| formula | symmetry | case | method | length of the most stretched In–Sb bond at 25% tensile strain [Å] |
|---|---|---|---|---|
| In1 Sb1 | F-43m | under uniaxial tension along [110], all other stress components relaxed | r²SCAN | 3.073 |